{"compound": "V12O29", "space_group": "C2/m", "method": "r2SCAN meta-GGA", "volume [Å³ per atom]": 12.1}